Computed values

When Sn4Se5Te3 (P3m1, trigonal) is calculated with HSEsol, the calculated band gap is 0.00 eV.
When LaSc2NO2 (P-3m1, trigonal) is calculated with BEEF-vdW, the density of electronic states g(E) within roughly 0.2 eV on either side of the Fermi level is 0.244 states/eV per atom.